Calculated properties

- AlSb (P3m1), S substituting for Sb, under +2.25% of biaxial strain in the (0001) plane, 1 in 18: LDA a-axis length 4.418 Å, c-axis length 6.927 Å, ⟨d⟩ from the doped site to its 4 NNs 2.520 Å, volumetric strain based on volume per atom -1.583 %